r2SCAN meta-GGA run on tetragonal iron disilicide finished: density ρ = 5.06 g/cc, energy relative to the most stable decomposition products = 71 meV per atom, cohesion energy = 4.88 eV per atom, density of states at the Fermi energy = 0.30 per eV per atom; vs lab value: density = 4.74 g/cm³ (tetragonal, 298 K)
r2SCAN meta-GGA run on Ca5IrIn2 in I4/mcm finished: density ρ = 4.43 g/cc, energy relative to the most stable decomposition products = 43 meV per atom, cohesion energy = 3.22 eV per atom, density of states at the Fermi energy = 0.50 per eV per atom